Simulation summary

amorphous SiO2 with 4.1 OH per nm², reaction O-H* + HfCl4 → O-HfCl3* + HCl at a full inhibitor layer of methanesulfonic acid (bound by MeSO3H + OH* → CH3SO3* + H2O; 3.4 per nm²), 1.45 nm² cell, gas at 10 Pa by transition-state theory on r²SCAN+rVV10 (remark: not checked against measurements; one patch of a glass that a learned potential made; the slab has a lower form; with estimated vibrations) -> log10 of the net rate per site in s⁻¹ at 150 °C, for this reaction in the absence of competing ones -6.3, log10 of the net rate per site in s⁻¹ at 250 °C, for this reaction in the absence of competing ones -4.6, log10 of the net rate per site in s⁻¹ at 350 °C, for this reaction in the absence of competing ones -4.0
amorphous Al2O3 with 7.2 OH per nm², reaction O-H* + AlMe3 → O-AlMe2* + CH4 (AlMe3 = trimethylaluminium) at a full inhibitor layer of bis(dimethylamino)dimethylsilane (bound by SiMe2(NMe2)2 + H* → SiC4H12N* + C2H7N; 1.8 per nm²), 1.11 nm² cell, gas at 10 Pa by transition-state theory on ωB97M-V//r²SCAN+rVV10 (remark: not checked against measurements; one patch of a glass that a learned potential made; the slab has a lower form; with estimated vibrations) -> log10 of the net rate per site in s⁻¹ at 150 °C, for this reaction in the absence of competing ones -0.8, log10 of the net rate per site in s⁻¹ at 250 °C, for this reaction in the absence of competing ones 1.7, log10 of the net rate per site in s⁻¹ at 350 °C, for this reaction in the absence of competing ones 1.5
a-HfO2 with a surface OH coverage of 6.7 per nm², reaction [C4H9O3P]H* + MoO2Cl2 → [C4H9O3P]MoOCl2(OH)* at a full inhibitor layer of butylphosphonic acid (bound by BuPO3H2 + OH* → PC4H10O3* + H2O; 3.3 per nm²), less one molecule per cell,, 1.19 nm² slab cell, gas phase at 10 Pa by transition-state theory on optB88-vdW//r²SCAN+rVV10 (remark: not checked against measurements; one patch of a glass that a learned potential made; the product can fall back, so it assumes a further step that takes 1 s; with estimated vibrations) -> log10 of the net rate per site in s⁻¹ at 250 °C, for this reaction in the absence of competing ones -5.8, log10 of the net rate per site in s⁻¹ at 400 °C, for this reaction in the absence of competing ones -7.6, log10 of the net rate per site in s⁻¹ at 550 °C, for this reaction in the absence of competing ones -8.7
a-Si3N4 surface bearing 4.3 NH2 groups and 4.3 NH groups per nm², reaction [C4H10O3Si]H* + Hf(NMe2)4 → [C4H10O3Si]Hf(NMe2)3* + HNMe2 (Hf(NMe2)4 = tetrakis(dimethylamido)hafnium) at a full inhibitor layer of butyltrihydroxysilane (bound by Si(nBu)(OH)3 + NH2* → SiC4H11O3* + NH3; 3.4 per nm²), less one molecule per cell,, 1.16 nm² slab cell, gas phase at 10 Pa by transition-state theory on optB88-vdW//r²SCAN+rVV10 (remark: not checked against measurements; an unconfirmed saddle; its edge-sharing tetrahedra may be unusually reactive; one patch of a glass that a learned potential made; the reference layer relaxed to a lower form; the separated products may be too high; the slab has a lower form; with estimated vibrations) -> log10 of the net rate per site in s⁻¹ at 150 °C, for this reaction in the absence of competing ones 4.1, log10 of the net rate per site in s⁻¹ at 250 °C, for this reaction in the absence of competing ones 4.1, log10 of the net rate per site in s⁻¹ at 350 °C, for this reaction in the absence of competing ones 4.0
bare Ru(0001), reaction Ru(tmm)(CO)3 → C7H5O3Ru* + H* (by C-H scission; Ru(tmm)(CO)3 = tricarbonyl(trimethylenemethane)ruthenium) at a full inhibitor layer of 2,2,6,6-tetramethyl-3,5-heptanedione (enol) (bound by Hthd → C11H19O2* + ½ H2; 1.9 per nm²), 1.57 nm² cell, gas at 10 Pa by transition-state theory on rev-vdW-DF2//r²SCAN+rVV10 (remark: not checked against measurements; an unconfirmed saddle; assumes that the H is carried off; the inhibitors move aside, over an unknown barrier; the top may be a constrained point on the way into the layer; with estimated vibrations) -> log10 of the net rate per site in s⁻¹ at 150 °C, for this reaction in the absence of competing ones -24.4, log10 of the net rate per site in s⁻¹ at 250 °C, for this reaction in the absence of competing ones -20.0, log10 of the net rate per site in s⁻¹ at 350 °C, for this reaction in the absence of competing ones -17.0
clean W(110), reaction Hf(MeCp)2Me(OMe) → Hf(MeCp)2(OMe)* + Me* (Hf(MeCp)2Me(OMe) = methoxo(methyl)bis(methylcyclopentadienyl)hafnium) at a full inhibitor layer of acetic acid (bound by AcOH → C2H3O2* + ½ H2; 7.4 per nm²), less one molecule per cell,, 1.48 nm² slab cell, gas phase at 10 Pa by transition-state theory on r²SCAN+rVV10 (remark: not checked against measurements; from a constrained structure, not a true saddle; the final products' energy is unknown; the inhibitors move aside, over an unknown barrier; with estimated vibrations) -> log10 of the net rate per site in s⁻¹ at 150 °C, for this reaction in the absence of competing ones -45.0, log10 of the net rate per site in s⁻¹ at 250 °C, for this reaction in the absence of competing ones -37.4, log10 of the net rate per site in s⁻¹ at 350 °C, for this reaction in the absence of competing ones -32.2